Computed values

Compound; System; Method; Remark; Result
free-standing ZrO2 slab (parent phase: polar orthorhombic Pca21, orientation: (011), cation layers: 8); c as the polar axis, biaxial strain of +1.5%, OH⁻/H⁺ adsorbed on the positive/negative polar surfaces, 1 each per 39 Å²; r²SCAN+rVV10; "the same calculation in HSE06 missed its lab check; sensitive to the arrangement of H; the k-mesh can miss a band edge"; "ionisation potential from the bulk valence band maximum at the positively polarised face 7.32 eV; ionisation energy from the bulk band edge (polarisation's negative face) 5.93 eV"
free-standing HfO2 slab (parent phase: polar orthorhombic Pca21, orientation: (011), cation layers: 8); polar axis along c, N substituted for O on the positive face and F for O on the negative face, 1 of each per 37 Å² cell; r²SCAN+rVV10; "the same calculation in HSE06 missed its lab check; the k-mesh can miss a band edge"; "ionisation potential from the bulk valence band maximum at the positively polarised face 6.46 eV; ionisation energy from the bulk band edge (polarisation's negative face) 6.63 eV"
substrate-free Hf0.5Zr0.5O2 film 8 cation layers thick, cut parallel to the (110) plane of the monoclinic P21/c crystal; alternating Hf and Zr planes, 1 O replaced by NH per 38 Å² cell on each surface; r²SCAN+rVV10; "not checked against measurements; sensitive to the arrangement of H; the k-mesh can miss a band edge"; "surface ionization potential on the side where the vacuum level lies higher 5.44 eV; ionization energy of the surface with the lower vacuum level 5.39 eV; electron affinity of the surface with the higher vacuum level 1.57 eV; electron affinity (E_vac − E_C), lower-E_vac surface 1.52 eV; calculated electronic band gap (counting any surface states) 3.87 eV"
unsupported ultrathin film of rutile-phase TiO2 (P42/mnm) consisting of 10 cation planes parallel to (001); 8 adsorbed H2O per face in a 2×2 cell (84 Å²); r²SCAN+rVV10; "the same calculation in HSE06 missed its lab check; sensitive to the arrangement of H; the k-mesh can miss a band edge"; IP (bulk VBM, average of both sides) 6.09 eV
free-standing wurtzite (P6_3mc) AlN(11-20) slab with 8 cation layers; nothing adsorbed on either face; one-shot HSE06 on r²SCAN+rVV10 orbitals and geometries; "not checked against measurements; the k-mesh can miss a band edge"; "IP (average of both sides) 6.67 eV; EA (average of both surfaces) 2.29 eV; calculated electronic band gap (counting any surface states) 4.39 eV"
a free-standing (001) film of 6 cation layers cut from polar orthorhombic (Pca21) Hf0.5Zr0.5O2; polar axis c, Hf and Zr in alternate planes, 1×2 cell, with 2 × (OH⁻ added on the positive face and H⁺ added on the negative face), doped with 1 Ti for Hf per 53 Å² cell, dopants in the outermost cation layer at the polarization's positive face; r²SCAN+rVV10; "not checked against measurements; sensitive to the arrangement of H; the k-mesh can miss a band edge"; "ionization energy at the positive polar face 6.79 eV; IP on the negative side of the polarization 5.93 eV; EA (positive polar face) 3.18 eV; EA (negative polar face) 2.32 eV; calculated electronic band gap (counting any surface states) 3.61 eV"
a free-standing (100) film of 8 cation layers cut from body-centred tetragonal (P42/mnm) GaN; indexed on a 5.5 × 5.5 × 3.2 Å cell, bare; r²SCAN+rVV10; "the same calculation in HSE06 missed its lab check; the k-mesh can miss a band edge"; IP (bulk VBM, average of both sides) 5.94 eV
freestanding (100)-oriented film of rocksalt MgO (Fm-3m, 6 cation layers thick); nothing adsorbed on either face; HSE06 on r²SCAN+rVV10 geometries; "not checked against measurements; the k-mesh can miss a band edge"; "IP (average of both sides) 6.09 eV; EA (average of both surfaces) 1.08 eV; calculated electronic band gap (counting any surface states) 5.01 eV"